Simulation summary

According to RPBE ΔSCF on r2SCAN+rVV10 geometries, a surface Cu atom (bonded to 9 Cu, and to C of the adsorbate; 0.1 Å above the adsorbate-free surface's top heavy atom; one of 3 alike) beside reacted CdMe2 (split into CH3Cd (on Cu) and CH3 (on Cu)) on bare Cu(111) surface (coverage 1.14 per nm²) (remark: its lab check passed, but had no case like this; other products may be lower) has a Cu 2p3/2 binding energy (referenced to the Fermi level, calibrated to one measured line) of 932.64 eV and a Cu 2p3/2 core-level shift with respect to the substrate line of -0.17 eV.